First-principles data

Na3LiNb4O12 in C2, no. 5 ((001)-plane biaxial strain: -0.75%) was studied in HSE06@PBE, where its computed energy band gap equals 5.8 eV.
Within PW91, Cu2O in Pn-3m (+2.25% shear strain between [001] and [110]) is found to have a computed energy band gap of 0.5 eV. In the lab, unstrained Cu2O (Pn-3m) shows a band gap of 2.1 eV (direct).
TaNbC2 in P4/mmm, no. 123 (under uniaxial strain of +0.75% in the [110] direction) was studied in PET-OMat-S (machine-learned potential), where its lowest q = 0 optical phonon frequency ν_opt (minus sign if imaginary) equals 162.2 cm⁻¹.
Within PBEsol+D3(BJ), BiSbSeTe2 in Cm (-0.8% uniaxial strain along [100]) is found to have a computed direct gap Eg,dir of 0.189 eV.